Computed values

| compound | system | theory | remark | shortest bond length Si-H [Å] | longest bond length Si-H [Å] | bond length Si-N [Å] | bond length Si-O (to the surface) [Å] | height above the adsorbate-free surface's top heavy atom [Å] |
|---|---|---|---|---|---|---|---|---|
| clean monoclinic HfO2(-111) surface | Si atom (bonded to 2 H and N, and to O of the surface) of intact adsorbed trisilylamine, surface coverage 0.76 nm⁻² | r2SCAN+rVV10 | at best metastable, as a reacted form is lower | 1.49 | 1.51 | 1.88 | 1.67 | 1.3 |